orthorhombic Ni$_2$Si (dinickel silicide) (Pnma, No. 62), vacancy-mediated migration of Y, substitutional on the Ni site, paired with a Ni vacancy, b < a < c setting, chemical potentials limited by the elemental phases or spontaneous vacancy formation, competing compounds neglected; DFT (r2SCAN) (remark: this method missed its lab check; an upper bound; diffusion in real samples may be far faster); E$_a$ for diffusion, equilibrium c$_v$, Ni-rich 2.23 eV; E$_a$ for diffusion, equilibrium c$_v$, Si-rich 1.44 eV
(Bi, Na) co-doped BaTiO$_3$ perovskite (1 Bi and 1 Na on Ba sites per 8 f.u.), most stable configuration found, cell and ions fully relaxed, Cm symmetry; DFT (PBEsol) (remark: not checked against measurements; functionals give different space groups); calculated bandgap energy 1.85 eV
hydroxylated hexagonal La2O3(0001), with 10.0 OH per nm², etch step *La + *OH + HF(g) → *La-F + H2O(g) (HF turning OH into H2O), 1.20 nm² cell; HSE06-D3(BJ)//r2SCAN+rVV10 (remark: not checked against measurements; a better way to the gas may need less; the surface has many forms, and lower ones may exist; the surface is metastable, as it has a lower form); desorption energy of the gas-phase product 0.62 eV
rhombohedral lanthanum aluminum oxide (R$\bar{3}$c, No. 167), Ag at an interstitial site, under the most favourable growth conditions for the dopant, Δμ_Ag = 0 eV relative to the elemental phase; r2SCAN with HSE06 band edges (remark: a lower state may be missing; the guest may have taken a host atom's site; not converged with the cell's size; not checked against measurements); formation energy in the -1 charge state with the Fermi level at the valence band maximum 15.28 eV
interstitial Li near the interface of amorphous Al2O3 on amorphous InGa3Zn2O8, 0.6 Å into the amorphous Al2O3 from interface 2, bonded to 1 Al + 5 O at charge +1, Fermi level at the VBM of amorphous InGa3Zn2O8, against bcc Li; DFT (r2SCAN) (remark: one site in one model; not checked against measurements); formation energy of the +1 charge state -3.33 eV
Al7BN8 (Cm), interstitial Ni, an ordered alloy; DD-RSH-CAM (remark: a lower state may be missing; less sure for a partly filled d or f shell; a charge may not be stable; the carriers may be the host's own; this method missed its lab check); acceptor level (0/−1) above E$_v$ 5.20 eV; acceptor level (0/−1) below E$_c$ 0.70 eV; double acceptor level (−1/−2) above E$_v$ 5.37 eV; double acceptor level (−1/−2) below E$_c$ 0.53 eV
a Ge vacancy near the interface of pseudomorphic Si0.5Ge0.5 on Si(001), 7.7 Å into the Si0.5Ge0.5 from interface 1, at a site bonded to 3 Ge + 1 Si; hybrid DFT (HSE06) (remark: one site in one model; a nearby site is lower; a lower state of another sort isn't counted; this method missed its lab check); (0/-1) charge transition level above the VBM of Si$_{0.5}$Ge$_{0.5}$ 0.28 eV; thermodynamic transition level (0/-1), energy below the conduction band edge of Si$_{0.5}$Ge$_{0.5}$ 0.45 eV; 0/-1 trap level above the silicon valence band edge 0.80 eV; trap depth below the Si conduction band, 0/-1 transition 0.33 eV
bare (111)-oriented Rh, band of the bend of CH bonded to two C and Rh (the 5th highest in wavenumber of 6 such; 2 modes per cell) at the reacting site after the step RuCp2 → Ru(C5H5)* + C5H5*, lateral cell size 1.0 nm²; rev-vdW-DF2 (remark: not checked against measurements; the product may have lower forms); IR intensity per cell with the field normal to the surface 0.0 km/mol